Computed values

formula & symmetry & system & functional & work function [eV] \\
\hline
BaCuTe2 & P4/nmm & (001) slab & DFT-r2SCAN & 4.8 \\
Na3P6Pd20 & Fm-3m & (331) slab & DFT-r2SCAN & 4.3 \\
Co2GaGe & Fm-3m & (110) surface & DFT-r2SCAN & 4.6 \\
Dy2InGe2 & P4/mbm & (210) surface & DFT-r2SCAN & 4.0 \\
Zr3CdO & Cmcm & (130) surface & DFT-r2SCAN & 3.7 \\
Nb3S2 & I4/mmm & (001) surface & DFT-r2SCAN & 4.1 \\
VAs & Cmcm & (010) surface & DFT-r2SCAN & 5.0 \\
Sb4Sc5Se & Immm & (010) slab & r²SCAN+rVV10 & 3.9 \\
AlTa & Cmmm & (110) slab & DFT-r2SCAN & 3.8 \\
Pd3S4 & Fd-3m & (211) surface & DFT-r2SCAN & 5.3 \\
Pd2Zr & I4/mmm & (112) slab & DFT-r2SCAN & 3.9 \\
CaMgTl & Pnma & (210) slab & r²SCAN+rVV10 & 3.5 \\
S2Sc4Tl & Cmcm & (130) slab & r²SCAN+rVV10 & 3.5 \\
Si4W3Zr2 & Pnma & (100) slab & DFT-r2SCAN & 3.8 \\
MnFe4Ga & P-1 & (01-2) surface & DFT-r2SCAN & 4.0 \\
As3Ti4 & I-43d & (100) slab & DFT-PBEsol & 4.2 \\
NbSn2 & Fddd & (001) slab & DFT-r2SCAN & 4.3 \\
BiPtSb & P213 & (100) slab & r²SCAN+rVV10 & 4.5 \\
Cu4Sm3Sn4 & Immm & (011) slab & DFT-r2SCAN & 3.8 \\
Mo3W5 & P4/mmm & (118) slab & DFT-r2SCAN & 4.2 \\
HoGa6 & P4/nbm & (101) surface & DFT-r2SCAN & 4.0 \\
AlCeRu & Pnma & (114) slab & DFT-r2SCAN & 3.5 \\
PdAu6 & R-3m & (10-14) surface & DFT-r2SCAN & 5.0 \\
CSSc2 & R-3m & (10-14) slab & DFT-r2SCAN & 4.0 \\
Ge2Pd5Tb2 & C2/m & (001) slab & DFT-r2SCAN & 3.4 \\
AcGaN & R-3m & (0001) slab & DFT-r2SCAN & 1.7 \\
Hf8C2N3 & C2/m & (20-1) surface & DFT-r2SCAN & 3.6 \\
Al4Ca & I4/mmm & (112) slab & r²SCAN+rVV10 & 4.0 \\
CeNiPb & F-43m & (100) surface, no spin & DFT-r2SCAN & 3.7 \\
Hf2OsTc & Fm-3m & (331) slab & DFT-r2SCAN & 4.0 \\
MnFeGa & Pnma & (101) surface & DFT-r2SCAN & 4.2 \\
Nb2SeTe2 & P21/m & (10-1) slab & r²SCAN+rVV10 & 4.7 \\